Crystal, Space group, Case, Theory, Surface energy [J/m2]
InZnV6, No. 123, (112) surface plane, DFT (r2SCAN), 2.00
Al5Ni8Mn3, No. 221, (211) surface plane, DFT (r2SCAN), 2.13
Rh5Re2Nb, No. 59, (011) surface plane, DFT (r2SCAN), 2.81
Nb6Mn6ZnGaSi4, P3, (10-12) surface, DFT (r2SCAN), 2.36